[r2SCAN+rVV10] K3GdBr6 in C2, Mössbauer hyperfine parameters of 155Gd: isomer shift against a source in SmPd3 (Gd) = 0.53 mm/s, quadrupole coupling (Gd) = -0.66 mm/s, field gradient Vzz (Gd) = -1.49 ×10²¹ V/m², field gradient's asymmetry (Gd) = 0.02